Computed values

At the MACE-MPA-0 (machine-learned potential) level, Au$_{8}$Ca$_{3}$ in #229 shows a formation energy of -0.49 eV/atom.
According to PET-MAD-S 1.6+D3(BJ) (machine-learned potential), Rb5PBr2 in P4/mmm has a formation energy of -1.07 eV/atom.
At the rev-vdW-DF2 level, MgCuO2 in Amm2 shows a formation energy of -1.64 eV/atom.
According to LDA, Sc2GeSiO7 in Cm has a formation energy of -3.24 eV/atom.
According to PBE, DyNiGa in Pnma has a formation energy of -0.65 eV/atom.
At the r2SCAN level, SnTi$_{2}$BaS$_{6}$ in #123 (remark: doubtful: it includes the strain energy of another functional's geometry) shows a formation energy of -1.32 eV/atom.
At the r2SCAN level, Ge$_{4}$Si$_{3}$C in #156 shows a formation energy of 0.33 eV/atom.
According to PBE, TaNbC2 in Pmm2 has a formation energy of -0.22 eV/atom.